CsGe8H in P2_1/m, wavelength: 193 by HSE06 → n(193 nm, HSE06) 1.19, HSE06 birefringence at 193 nm 0.321
AgMgF5 in C2/c, wavelength: 193 by HSE06 → n(193 nm, HSE06) 1.77, HSE06 birefringence at 193 nm 0.608
BaNd2MnSeS4 in I4/mcm, wavelength: 193 by HSE06 → n(193 nm, HSE06) 2.27, HSE06 birefringence at 193 nm 0.091
Ba2CaMg2As2F4 in I4/mmm, wavelength: 193 by HSE06 → n(193 nm, HSE06) 1.17, HSE06 birefringence at 193 nm 0.253
Ti3SnO7 in P2_1/m, wavelength: 193 by HSE06 → n(193 nm, HSE06) 2.37, HSE06 birefringence at 193 nm 0.090